Computed values

orthorhombic CdHgSe₂ (No. 31); r2SCAN+rVV10 shifted to the HSE06 gap; na(589 nm) 2.80; refractive index at 589 nm for light polarized along b 2.78; refractive index for 589 nm light polarised parallel to the c-axis 2.82